First-principles data

At the HSE06 + spin-orbit coupling level, holes in Ba2Si3O8 (space group P21/c) (remark: The holes are so heavy that they may hop rather than move in bands, which the calculation assumes) shows a highest power factor over relaxation time (300 K) of 0.93 ×10¹⁰ W/(m K² s), a highest power factor over relaxation time (600 K) of 1.2 ×10¹⁰ W/(m K² s) and a highest power factor over relaxation time (900 K) of 1.4 ×10¹⁰ W/(m K² s).

According to r2SCAN + spin-orbit coupling, holes in HoP5 (space group P21/m) (remark: The undoped crystal's own electrons and holes change the coefficient by 10 μV/K or more up to 10¹⁹ per cm³ at 600 K and up to 10²⁰ at 900 K, and the second set's often at heavier doping and lower temperature too. Those values, of which some even have their sign reversed, hang on the gap, and on giving electrons and holes the same relaxation time. r2SCAN usually makes a gap too narrow. In the DFT code and without spin-orbit coupling, HSE06 gives these bands a gap of 0.67 eV) has a highest power factor over relaxation time (300 K) of 5.3 ×10¹⁰ W/(m K² s), a highest power factor over relaxation time (600 K) of 16 ×10¹⁰ W/(m K² s) and a highest power factor over relaxation time (900 K) of 27 ×10¹⁰ W/(m K² s).

At the HSE06 + spin-orbit coupling level, holes in WMoO6 (space group R3m) shows a highest power factor over relaxation time (300 K) of 42 ×10¹⁰ W/(m K² s), a highest power factor over relaxation time (600 K) of 78 ×10¹⁰ W/(m K² s) and a highest power factor over relaxation time (900 K) of 100 ×10¹⁰ W/(m K² s).

At the HSE06 + spin-orbit coupling level, electrons in SrGeO3 (space group C2/c) shows a highest power factor over relaxation time (300 K) of 2.7 ×10¹⁰ W/(m K² s), a highest power factor over relaxation time (600 K) of 7.4 ×10¹⁰ W/(m K² s) and a highest power factor over relaxation time (900 K) of 13 ×10¹⁰ W/(m K² s).

According to r2SCAN + spin-orbit coupling, electrons in Ag2HgSiTe2Se2 (space group C2) (remark: The undoped crystal's own electrons and holes change the coefficient by 10 μV/K or more up to 10¹⁹ per cm³ at 900 K, and the second set's often at heavier doping and lower temperature too. Those values hang on the gap, and on giving electrons and holes the same relaxation time. r2SCAN usually makes a gap too narrow. HSE06 gives these bands a gap of 0.88 eV) has a highest power factor over relaxation time (with a coefficient of at least 100 microvolt per K, 300 K) of 1.5 ×10¹⁰ W/(m K² s).

At the r2SCAN + spin-orbit coupling level, holes in ZnSr2PN (space group P21/m) shows a highest power factor over relaxation time (300 K) of 9.3 ×10¹⁰ W/(m K² s), a highest power factor over relaxation time (600 K) of 22 ×10¹⁰ W/(m K² s) and a highest power factor over relaxation time (900 K) of 30 ×10¹⁰ W/(m K² s).

According to HSE06 + spin-orbit coupling, holes in SrBaAs6 (space group Cm) has a highest power factor over relaxation time (300 K) of 8.6 ×10¹⁰ W/(m K² s), a highest power factor over relaxation time (600 K) of 17 ×10¹⁰ W/(m K² s) and a highest power factor over relaxation time (900 K) of 23 ×10¹⁰ W/(m K² s).

At the r2SCAN + spin-orbit coupling level, holes in SnGa4Sb2Se (space group I-42m) (remark: The undoped crystal's own electrons and holes change the coefficient by 10 μV/K or more up to 10¹⁹ per cm³ at 600 K and up to 10¹⁹ at 900 K, and the second set's often at heavier doping and lower temperature too. Those values, of which some even have their sign reversed, hang on the gap, and on giving electrons and holes the same relaxation time. r2SCAN usually makes a gap too narrow. HSE06 gives these bands a gap of 0.59 eV) shows a highest power factor over relaxation time (300 K) of 6.9 ×10¹⁰ W/(m K² s), a highest power factor over relaxation time (600 K) of 25 ×10¹⁰ W/(m K² s) and a highest power factor over relaxation time (900 K) of 48 ×10¹⁰ W/(m K² s).

According to r2SCAN + spin-orbit coupling, holes in MoCdTeO6 (space group P-421m) has a highest power factor over relaxation time (300 K) of 22 ×10¹⁰ W/(m K² s), a highest power factor over relaxation time (600 K) of 24 ×10¹⁰ W/(m K² s) and a highest power factor over relaxation time (900 K) of 22 ×10¹⁰ W/(m K² s).

According to HSE06 + spin-orbit coupling, holes in HgMgSe2 (space group Pmn21) has a highest power factor over relaxation time (300 K) of 8.7 ×10¹⁰ W/(m K² s), a highest power factor over relaxation time (600 K) of 16 ×10¹⁰ W/(m K² s) and a highest power factor over relaxation time (900 K) of 24 ×10¹⁰ W/(m K² s).

At the HSE06 + spin-orbit coupling level, electrons in Pb2Se5 (space group P1) shows a highest power factor over relaxation time (300 K) of 20 ×10¹⁰ W/(m K² s), a highest power factor over relaxation time (600 K) of 47 ×10¹⁰ W/(m K² s) and a highest power factor over relaxation time (900 K) of 67 ×10¹⁰ W/(m K² s).

At the r2SCAN + spin-orbit coupling level, electrons in Zn2CaSb2 (space group P-3m1) (remark: The undoped crystal's own electrons and holes change the coefficient by 10 μV/K or more up to 10¹⁹ per cm³ at 300 K, up to 10¹⁹ at 600 K and up to 10²⁰ at 900 K, and the second set's often at heavier doping and lower temperature too. Those values hang on the overlap, and on giving electrons and holes the same relaxation time. r2SCAN can close a real gap. HSE06 gives these bands a gap of 0.27 eV) shows a highest power factor over relaxation time (with a coefficient of at least 100 microvolt per K, 300 K) of 7.8 ×10¹⁰ W/(m K² s) and a highest power factor over relaxation time (with a coefficient of at least 100 microvolt per K, 600 K) of 37 ×10¹⁰ W/(m K² s).